[HSE06] substitutional Ga on the As site near the interface of Al₂O₃ on In₀.₅Ga₀.₅As(110), 0.7 Å into the In0.5Ga0.5As from interface 1, the upper (110) face of In0.5Ga0.5As against Al2O3, at a site bonded to 1 Al + 2 Ga + 1 In (remark: one site in one model; includes a wider rearrangement of the stack; this method missed its lab check): effective U for charge state +1 = 0.08 eV
[HISS] Ti on Si's site near the interface of SiO2 on the polar faces of 4H-SiC, 1.3 Å into the 4H-SiC from interface 2, the C face, (000-1), of 4H-SiC against SiO2, at a site bonded to 4 C (remark: one site in one model; includes a wider rearrangement of the stack): effective U for charge state +1 = 1.42 eV
[HISS] substitutional N on the O site near the interface of Al₂O₃ on GaN(0001), interface 1: amorphous Al₂O₃ on the (0001) Ga-terminated face of GaN, site 1.1 Å into the Al₂O₃, bonded to 2 Al + 1 Ga (remark: one site in one model; includes a wider rearrangement of the stack; not converged with the cell's size; the same calculation in HSE06 missed its lab check): effective U for charge state +4 = 0.80 eV
[r2SCAN] O vacancy close to the o-Hf₀.₅Zr₀.₅O₂(100)/a-Al₂O₃ heterointerface, distance from interface 2 into o-Hf₀.₅Zr₀.₅O₂: 5.8 Å, site bonded to 2 hafnium and 1 zirconium atoms (remark: one site in one model; the same calculation in HSE06 missed its lab check): effective U for charge state +1 = 0.44 eV
[HISS] F interstitial near the amorphous Al₂O₃/amorphous InGaZn₄O₇ interface, within the a-InGaZn₄O₇ film, 7.0 Å away from interface no. 1, (1 In, 1 Zn)-coordinated at net charge +1, (1 In, 1 Zn)-coordinated at net charge -1 (remark: one site in one model; involves a charge at which the stack's own anions bond to each other; the same calculation in HSE06 missed its lab check): effective U for charge state 0 = -0.93 eV
[TASK] interstitial O near the interface of amorphous HfO2 on monolayer WSe2, 0.1 Å into the monolayer WSe2 from interface 1, bonded to 1 Hf + 1 Se at charge 0, bonded to 3 Hf at charge -2 (remark: one site in one model; includes a wider rearrangement of the stack; the defect moves or rebonds away from this site; not converged with the cell's size; its depth differs with its charge; the same calculation in HSE06 missed its lab check): effective U for charge state -1 = -1.92 eV
[TASK] vacant oxygen site near the boundary between amorphous SiO₂ and the (2̄01) face of β-phase Ga₂O₃, a-SiO₂ side, 5.8 Å from interface 2, site with 2 Si nearest neighbors (remark: one site in one model; not converged with the cell's size; the same calculation in HSE06 missed its lab check): effective U for charge state +1 = -2.23 eV
[HSE06 (relaxed in HSE06)] self-trapped holes (a peroxide at charge +2) in amorphous In-Ga-Zn oxide (In:Ga:Zn = 2:1:2), VBM O site, atoms within a few Å, initial coordination Zn at 1.91, 1.95 and 2.22 Å and In at 2.04 Å (remark: a learned potential made the glass; not checked against measurements, and a related check on crystals missed; one site in one model): effective U parameter (correlation energy) = -0.44 eV
[DD-PBE0] oxygen interstitial defect in a-Ga-Zn-O, Ga/Zn = 1/2, where the defect of charge 0 is a peroxide species, first O coordinated to Ga at 1.89 Å and Zn at 1.98 Å, second to Zn at 1.96 and 1.98 Å (remark: a learned potential made the glass; not checked against measurements, and a related check on crystals missed; a single hole may be bound too weakly; one site in one model; includes a lasting rearrangement of the glass; a lower form of another sort isn't counted): effective U parameter (correlation energy) = -0.74 eV
[r2SCAN] vacant O site near the interface between SiO₂ and relaxed Si₀.₂₅Ge₀.₇₅(001), a-SiO₂ side, 0.0 Å from interface 1, site with 2 Si nearest neighbors (remark: one site in one model; the same calculation in HSE06 missed its lab check): effective U for charge state -1 = -2.17 eV
[HISS] interstitial Cu defect in the near-interface region of model 2 of the SiO₂/Si(001) stack, 2.7 Å into the Si from interface 1, bonded to 1 O + 6 Si at charge +1, bonded to 1 O + 1 Si at charge -1 (remark: one site in one model; includes a wider rearrangement of the stack; its depth differs with its charge): effective U for charge state 0 = -0.58 eV
[r2SCAN] an Al vacancy near the interface of pseudomorphic Al0.25Ga0.75N on GaN(0001), 1.6 Å into the Al0.25Ga0.75N from interface 1, the Ga face, (0001), of GaN against Al0.25Ga0.75N, at a site bonded to 4 N (remark: one site in one model; the defect moves or rebonds away from this site; a broken-symmetry spin state; the same calculation in HSE06 missed its lab check): effective U for charge state +2 = -0.40 eV, effective U for charge state +1 = 0.06 eV
[HSE06] H_i near the Si₃N₄/GaN interfaces (polar faces of GaN), Ga-face (0001) GaN/amorphous Si₃N₄ interface 1, 5.0 Å on the a-Si₃N₄ side, bonded to 1 N in charge state +1, to 1 Si in charge state -1 (remark: one site in one model; its depth differs with its charge; this method missed its lab check): effective U for charge state 0 = -3.27 eV
[r2SCAN+rVV10] interstitial H near the interface of amorphous SiO2 on monolayer MoS2, 0.4 Å into the monolayer MoS2 from interface 2, bonded to 1 O at charge +1, bonded to 1 S at charge -1 (remark: one site in one model; the same calculation in HSE06 missed its lab check): effective U for charge state 0 = -0.18 eV
[HSE06] interstitial N near the interface of SiO2 on Si3N4, 1.1 Å into the amorphous SiO2 from interface 2, bonded to 1 N + 1 Si at charge +1, bonded to 3 Si at charge -3 (remark: one site in one model; includes a wider rearrangement of the stack; the defect moves or rebonds away from this site; not converged with the cell's size; an unsure charge correction; this method missed its lab check): effective U for charge state -2 = -1.20 eV
[TASK] oxygen at an interstitial site near the junction of orthorhombic-phase Hf₀.₅Zr₀.₅O₂(100) and amorphous SiO₂, 0.1 Å into the orthorhombic Hf0.5Zr0.5O2 from interface 1, bonded to 2 Hf + 1 Zr at charge +1, bonded to 1 Hf + 1 Si + 1 Zr at charge -2 (remark: one site in one model; the defect moves or rebonds away from this site; the same calculation in HSE06 missed its lab check): effective U for charge state 0 = 0.37 eV, effective U for charge state -1 = -1.13 eV